Calculated properties

- Mg_Zn with added H near the a-Al2O3/a-InGaZn4O7 interface, 2.4 Å into the amorphous InGaZn4O7 from interface 1: r²SCAN (remark: one site in one model; this method missed its lab check) O–H separation at charge state +1 0.967 Å, ω_e of the O-H stretch, charge state +1 3727 1/cm, fundamental O-H stretch frequency (anharmonic), charge state +1 3548 1/cm, O-D stretch frequency in the harmonic approximation, charge state +1 2713 1/cm, anharmonically corrected O-D stretch wavenumber for charge state +1 2618 1/cm
- missing O atom with H added, near the boundary of amorphous SiO2 on amorphous InGaZnO4, 1.3 Å into the amorphous InGaZnO4 from interface 1: r²SCAN (remark: one site in one model; the passivant doesn't stay bonded at the defect; this method missed its lab check) O–H separation at charge state +3 0.980 Å, ω_e of the O-H stretch, charge state +3 3430 1/cm, fundamental O-H stretch frequency (anharmonic), charge state +3 3159 1/cm, O-D stretch frequency in the harmonic approximation, charge state +3 2497 1/cm, anharmonically corrected O-D stretch wavenumber for charge state +3 2355 1/cm
- Ge on Ga's site with added H near the interface of amorphous Al2O3 on amorphous InGa3Zn2O8, 2.1 Å into the amorphous InGa3Zn2O8 from interface 1: r²SCAN (remark: one site in one model; this method missed its lab check) O–H separation at charge state +2 1.002 Å, ω_e of the O-H stretch, charge state +2 2989 1/cm, fundamental O-H stretch frequency (anharmonic), charge state +2 2571 1/cm, O-D stretch frequency in the harmonic approximation, charge state +2 2176 1/cm, anharmonically corrected O-D stretch wavenumber for charge state +2 1960 1/cm
- O vacancy with 2 added H atoms near the amorphous HfO2/amorphous In2O3 interface, 1.0 Å into the amorphous HfO2 from interface 1: r²SCAN (remark: one site in one model; the passivant doesn't stay bonded at the defect; this method missed its lab check) O–H separation at charge state +4 0.978 Å, ω_e of the O-H stretch, charge state +4 3535 1/cm, fundamental O-H stretch frequency (anharmonic), charge state +4 3321 1/cm, O-D stretch frequency in the harmonic approximation, charge state +4 2573 1/cm, anharmonically corrected O-D stretch wavenumber for charge state +4 2460 1/cm
- O vacancy with 2 added H atoms near the amorphous HfO2/amorphous InGaZn4O7 interface, 5.4 Å into the amorphous HfO2 from interface 1: r²SCAN (remark: one site in one model; the passivant doesn't stay bonded at the defect; the defect moves or rebonds away from this site; this method missed its lab check) O–H separation at charge state +4 1.001 Å, ω_e of the O-H stretch, charge state +4 2988 1/cm, O-D stretch frequency in the harmonic approximation, charge state +4 2175 1/cm
- O vacancy with 2 added H atoms near the amorphous Al2O3/amorphous InGaZnO4 interface, 2.5 Å into the amorphous InGaZnO4 from interface 2: r²SCAN (remark: one site in one model; the passivant doesn't stay bonded at the defect; this method missed its lab check) O–H separation at charge state +4 0.971 Å, ω_e of the O-H stretch, charge state +4 3655 1/cm, fundamental O-H stretch frequency (anharmonic), charge state +4 3463 1/cm, O-D stretch frequency in the harmonic approximation, charge state +4 2661 1/cm, anharmonically corrected O-D stretch wavenumber for charge state +4 2559 1/cm
- vacant O site with 2 hydrogen atoms introduced, located close to where amorphous Al2O3 meets the (001) face of bixbyite In2O3, 7.3 Å into the bixbyite In2O3 from interface 1: r²SCAN (remark: one site in one model; the passivant doesn't stay bonded at the defect; this method missed its lab check) O–H separation at charge state +4 0.970 Å, ω_e of the O-H stretch, charge state +4 3634 1/cm, fundamental O-H stretch frequency (anharmonic), charge state +4 3425 1/cm, O-D stretch frequency in the harmonic approximation, charge state +4 2645 1/cm, anharmonically corrected O-D stretch wavenumber for charge state +4 2534 1/cm
- O DB (two Hf backbonds) + H near the a-HfO2/ML-WSe2 interface, 1.4 Å into the amorphous HfO2 from interface 2: r²SCAN+rVV10 (remark: one site in one model; this method missed its lab check) O–H separation at charge state 0 0.976 Å, ω_e of the O-H stretch, charge state 0 3558 1/cm, fundamental O-H stretch frequency (anharmonic), charge state 0 3339 1/cm, O-D stretch frequency in the harmonic approximation, charge state 0 2590 1/cm, anharmonically corrected O-D stretch wavenumber for charge state 0 2474 1/cm
- hydrogen interstitial (H_i) in amorphous Ga2O3, charge 0, as a hydroxyl whose O is bonded to Ga at 1.91 Å, Ga at 2.02 Å, Ga at 2.33 Å, with the next O 2.7 Å from H: r²SCAN (remark: a learned potential made the glass) oxygen–hydrogen bond length 0.996 Å, H Bader charge 0.48 e
- O DB (two Al backbonds) + H near the a-Al2O3/ML-MoS2 interface, 1.2 Å into the amorphous Al2O3 from interface 1: r²SCAN+rVV10 (remark: one site in one model; this method missed its lab check) O–H separation at charge state 0 1.020 Å, ω_e of the O-H stretch, charge state 0 2703 1/cm, O-D stretch frequency in the harmonic approximation, charge state 0 1968 1/cm, anharmonically corrected O-D stretch wavenumber for charge state 0 1694 1/cm
- missing O atom with H added, near the boundary of amorphous HfO2 on amorphous InGa3Zn2O8, 0.7 Å into the amorphous InGa3Zn2O8 from interface 2: r²SCAN (remark: one site in one model; the passivant doesn't stay bonded at the defect; its depth differs with its charge; this method missed its lab check) O–H separation at charge state +3 0.966 Å, ω_e of the O-H stretch, charge state +3 3708 1/cm, fundamental O-H stretch frequency (anharmonic), charge state +3 3507 1/cm, O-D stretch frequency in the harmonic approximation, charge state +3 2700 1/cm, anharmonically corrected O-D stretch wavenumber for charge state +3 2593 1/cm